compound & space group & case & theory & substitution energy [eV] \\
\hline
Zn2SSe & P-4m2 & Al_{Zn} (next to 4 S), site fraction 1/16 & PET-OMAD-S (machine-learned potential) & -0.03 \\